Simulation summary

1. Al2RhRu2Ti (P4mm, no. 99): DFT-PBEsol basal-plane ρλ 14.79 10⁻¹⁶ Ω m², ρ_0 × λ (∥ c) 12.69 10⁻¹⁶ Ω m², Poisson's ratio (Hill) 0.276, speed of sound (longitudinal, polycrystalline) 6.721 km/s, polycrystalline transverse sound velocity 3.736 km/s, Debye characteristic temperature from elastic data 519.8 K
2. Au2CaSi (R-3m, no. 166), using the CaCu2Si cell parameters: DFT-r2SCAN basal-plane ρλ 7.002 10⁻¹⁶ Ω m², ρ_0 × λ (∥ c) 38.29 10⁻¹⁶ Ω m²
3. CuMgSrSi2 (I-4m2, no. 119): DFT-PBEsol basal-plane ρλ 19.27 10⁻¹⁶ Ω m², ρ_0 × λ (∥ c) 23.04 10⁻¹⁶ Ω m², Poisson's ratio (Hill) 0.210, speed of sound (longitudinal, polycrystalline) 5.848 km/s, polycrystalline transverse sound velocity 3.543 km/s, Debye characteristic temperature from elastic data 435.9 K
4. Lu3SeS2 (P-3m1, no. 164): DFT-PBEsol basal-plane ρλ 12.03 10⁻¹⁶ Ω m², ρ_0 × λ (∥ c) 13.55 10⁻¹⁶ Ω m², Poisson's ratio (Hill) 0.314, speed of sound (longitudinal, polycrystalline) 4.154 km/s, polycrystalline transverse sound velocity 2.164 km/s, Debye characteristic temperature from elastic data 267.5 K
5. Sn2AgMgSr (I-4m2, no. 119): DFT-PBEsol basal-plane ρλ 22.50 10⁻¹⁶ Ω m², ρ_0 × λ (∥ c) 33.22 10⁻¹⁶ Ω m², Poisson's ratio (Hill) 0.286, speed of sound (longitudinal, polycrystalline) 3.760 km/s, polycrystalline transverse sound velocity 2.059 km/s, Debye characteristic temperature from elastic data 231.5 K
6. ZnLaSbN (R3m, no. 160), using the LaZnAsN cell parameters: DFT-r2SCAN basal-plane ρλ 14.66 10⁻¹⁶ Ω m², ρ_0 × λ (∥ c) 39.57 10⁻¹⁶ Ω m²
7. SnCu2Ti (P4/mmm, no. 123), using the TiCu2Ge cell parameters: DFT-PBEsol basal-plane ρλ 10.55 10⁻¹⁶ Ω m², ρ_0 × λ (∥ c) 12.60 10⁻¹⁶ Ω m²
8. ZrNbMo (P3m1): optPBE-vdW basal-plane ρλ 7.773 10⁻¹⁶ Ω m², ρ_0 × λ (∥ c) 6.385 10⁻¹⁶ Ω m²